Simulation summary

r2SCAN meta-GGA gives SnTeO4 in Pnc2 an n-type DOS effective mass of 0.41 mₑ, an electron effective density of states (Nc) at 300 K of 6.6e+18 per cm³, an energy separation to the next conduction band of 1.07 eV, a valence-band hole effective mass of 1.4 mₑ, a DOS effective mass m*_DOS (holes) of 1.9 mₑ and a VB effective density of states at 300 K of 6.5e+19 per cm³. r2SCAN meta-GGA predicts that Y5PtAg2 in Pbam has a real part of the dielectric function at 633 nm of -4.9 and a dielectric loss factor ε″ at 633 nm wavelength of 14. r2SCAN meta-GGA gives Al3PtLa2CaGe2 in Amm2, #38 a C11 of 167 GPa, a C12 of 60.6 GPa, a C13 of 41.7 GPa, a C22 of 93.5 GPa, a C23 of 65.1 GPa and a C33 of 92.2 GPa. r²SCAN+rVV10 gives PtLa2S in R-3m, #166 a formation energy from the elements of -1.75 eV per atom. r2SCAN meta-GGA predicts that Au8Ca3Si3 in C2/m, #12 has a hyperbolic spectral bandwidth Δ(ħω) of 0.00 eV and an avg. Im ε_inter for λ from 800 to 2500 nm of 39. r2SCAN meta-GGA predicts that Sc5Ga2Ge in I4/mcm has a mean atomic volume of 20.4 Å³/atom. r2SCAN meta-GGA gives Ca2LaGeS4Cl3 in Cmc21 a NN Ge–S separation of 2.21 angstrom, a NN Ca–Cl separation of 2.74 angstrom and a NN La–S separation of 2.87 angstrom. r2SCAN meta-GGA gives Cu4Te5O12Cl4 in P4/n, #85 an n-type DOS effective mass of 14 mₑ, an electron effective density of states (Nc) at 300 K of 1.3e+21 per cm³, an energy separation to the next conduction band of the same spin of 0.00 eV, a valence-band hole effective mass of 11 mₑ, a DOS effective mass m*_DOS (holes) of 8.3 mₑ and a VB effective density of states at 300 K of 6e+20 per cm³.